Simulation summary

## Si in the Σ11 (113) symmetric grain boundary with a [1-10] tilt axis in bcc Mo, substitutional at Mo site, 1.01 solute atoms/nm²
LAK + Landauer transport results
remark: the same calculation in r2SCAN missed its lab check on pure metals' clean boundaries; may not be converged
specific resistance added to the clean boundary's: 0.014 fΩ m²
specific resistance: 0.924 fΩ m²
mean electron reflection probability: 52.1 %
Landauer conductance per area: 0.5634 ×10¹⁵ S/m²

## Mn at the Σ5 (310)[001] symmetric tilt grain boundary in fcc Cu, substituting for Cu, 1.24 solute atoms per nm²
PBEsol + Landauer transport results
remark: the same calculation in r2SCAN missed its lab check on pure metals' clean boundaries; the functionals differ widely on the added resistance; what a magnetic solute adds depends strongly on the functional; may not be converged
specific resistance added to the clean boundary's: 0.029 fΩ m²
specific resistance: 0.181 fΩ m²
mean electron reflection probability: 17.2 %
Landauer conductance per area: 0.9503 ×10¹⁵ S/m²